Simulation summary

Crystal  Space group  Theory  Result
LaCrN₃  Pm-3m  PBE  theoretical density 6.85 g/cm³; E_compound − E_competing phases 220 meV per atom; cohesive energy 5.45 eV per atom; DOS at the Fermi level 0.47 per eV per atom
CrOsO₄  P2/c  r²SCAN  theoretical density 8.31 g/cm³; cohesive energy 5.49 eV per atom
Ti2Ni9Ge  R-3m  r²SCAN  theoretical density 8.55 g/cm³; E_compound − E_competing phases 49 meV per atom; cohesive energy 4.94 eV per atom; DOS at the Fermi level 0.29 per eV per atom
Fe₉V₃O₁₆  P2/m  r2SCAN+U  theoretical density 5.02 g/cm³; E_compound − E_competing phases 10 meV per atom